Calculated properties

We ran PET-OMat-S (machine-learned potential) on TiWMo2Co12 [P-6m2] and found that its bulk modulus is 222 GPa.